Simulation summary

compound & space group & system & method & remark & result \\
\hline
GaTi3 & Pm-3m & - & HSE06 & - & density of states within about 0.2 eV of the Fermi level 0.738 states/eV per atom \\
MgZrPdCu & F-43m & (110) surface, 13.6 Å film & mBEEF & - & density of states within about 0.2 eV of the Fermi level 0.720 states/eV per atom \\
(110) AlZn4La5 surface & P4/mmm & t_film = 10.4 Å & PBEsol & - & density of states within about 0.2 eV of the Fermi level 0.932 states/eV per atom \\
Mn5Si & P4/mmm & (110) surface, 5.8 Å film & r2SCAN & - & density of states within about 0.2 eV of the Fermi level 0.615 states/eV per atom; spin polarisation near the Fermi level -41.84 %; largest spin moment on one atom 4.052 μB \\
GaZn2Ag & R3m & - & PBEsol & - & density of states within about 0.2 eV of the Fermi level 0.275 states/eV per atom; mean Fermi velocity 9.985 10⁵ m/s \\
(111) NiCo3 surface & Pm-3m & t_film = 10.0 Å & HSE06 & doubtful: the cells may be in different spin or electronic states, so their differences needn't come from the stated change & density of states within about 0.2 eV of the Fermi level 0.217 states/eV per atom; spin polarisation near the Fermi level 19.69 %; largest spin moment on one atom 2.149 μB \\
(100) NiYGe2 surface & Cmcm & t_film = 4.0 Å & PBEsol & - & density of states within about 0.2 eV of the Fermi level 0.738 states/eV per atom \\
Ta2W2VC5 & I4/mmm & (110) surface, 4.4 Å film & HSE06 & - & density of states within about 0.2 eV of the Fermi level 0.397 states/eV per atom \\
(100) AgAuPdCa surface & I-4m2 & t_film = 4.2 Å & HSE06 & - & density of states within about 0.2 eV of the Fermi level 0.256 states/eV per atom \\
(100) Al2Mo2Ti surface & P4/mbm & t_film = 10.1 Å & HSE06 & - & density of states within about 0.2 eV of the Fermi level 0.400 states/eV per atom \\
D019 Co3Mo & - & - & WC & - & density of states within about 0.2 eV of the Fermi level 0.820 states/eV per atom; spin polarisation near the Fermi level 0.76 %; largest spin moment on one atom 0.317 μB \\
(010) Sn2Ti surface & Fddd & t_film = 9.7 Å & PBEsol & - & density of states within about 0.2 eV of the Fermi level 0.819 states/eV per atom \\
(111) Pt3Co surface & Pm-3m & t_film = 8.8 Å & PBEsol & - & density of states within about 0.2 eV of the Fermi level 1.506 states/eV per atom; spin polarisation near the Fermi level -48.57 %; largest spin moment on one atom 2.032 μB \\
Ca3PtAl3Sn2 & P-62m & (10-10) surface, 6.3 Å film & HISS+SOC & doubtful & density of states within about 0.2 eV of the Fermi level 0.555 states/eV per atom \\
Al3CuY3Si2 & P-62m & - & r2SCAN+SOC & - & density of states within about 0.2 eV of the Fermi level 0.413 states/eV per atom \\
(100) Cu4Pt3 surface & I4/mmm & t_film = 6.8 Å & r2SCAN & - & density of states within about 0.2 eV of the Fermi level 0.564 states/eV per atom \\